First-principles data

1. monoclinic Hf₃Fe₂CoPt₆ [C2/m]: HISS (remark: doubtful) enthalpy of mixing ΔH_mix from the P4/mmm end members HfCoPt₂ and HfFePt₂ 2.933 meV/atom